First-principles data

| crystal | space group | theory | ω_max [cm⁻¹] | highest LO phonon frequency at Γ [cm⁻¹] | mean phonon frequency [cm⁻¹] | Debye temperature from the first moment of the phonon density of states [K] | maximum phonon gap width Δω_max [cm⁻¹] | vibrational energy at 0 K [meV atom⁻¹] |
|---|---|---|---|---|---|---|---|---|
| ZnIn2Se4 | I-4, no. 82 | r²SCAN+rVV10 | 239 | 239 | 141 | 270 | 21 | 26.2 |